{"formula": "cubic Pt7Sn", "sg": "Fm-3m, cubic", "xc": "HSE06", "calculated E_g [eV]": 0.0}